Computed values

r2SCAN gives TaCrN (P4/nmm) (on the lattice of ZrCrN) (remark: doubtful) a lowest zone-center optical phonon frequency (negative if imaginary) of 96.98 cm⁻¹.